Simulation summary

Task: estimate the PBEsol+D3 result for the (100) surface of InGa2As2Sb (space group Imm2) (slab thickness = 8.4 Å).
Answer: ionization potential (IP) 4.7 eV

Q: What does PET-OMAD-S (machine-learned potential) give for neutral Rh on the In site in intermetallic Zr2Rh2In (space group P4/mbm) (30-atom supercell, referenced to the pure elements)?
A: The ΔE_f is 0.3 eV.

Task: estimate the hybrid DFT (HSE06) result for Ag3As2O8 (space group P-1).
Answer: density of states within about 0.4 eV of the Fermi energy 0.218 states/eV per atom

Q: What does DFT-PBEsol give for a (0001) thin film of intermetallic Mg3YSc3 (~13 Å thick, indexed on the ordered crystal's axes, outermost Mg replaced by Zn)?
A: The average nearest-neighbor distance ⟨d_NN⟩ is 2.869 Å, the geometric thickness (center to center of the outermost atoms) is 10.77 Å and the nearest-neighbour distance from a substitution site to the rest of the slab is 2.701 Å.

Q: What does hybrid DFT (HSE06) give for Ca2NiWO6 (space group P21/c)?
A: The computed E_gap is 4.1 eV.

Q: What does hybrid DFT (HSE06) give for the (110) surface of vanadium tin sulfide (VSnS4) (space group Imma) (slab thickness = 7.4 Å) (remark: doubtful: it includes the strain energy of another functional's geometry)?
A: The E_surf is 0.3 J/m2.

Task: estimate the PBEsol0 result for scandium aluminum nitride (ScAl2N3) (space group P3m1).
Answer: computed maximum gap around the Fermi energy 4.886 eV and computed HOMO-LUMO energy gap ΔE_HL 4.886 eV

Task: estimate the DFT (r2SCAN) result for a neutral Zr vacancy in zirconium titanium carbide (ZrTi5C6) (space group P4/mmm) (48-atom simulation cell).
Answer: average outward displacement of the defect's nearest neighbors 0.023 Å and largest displacement of a host atom 0.050 Å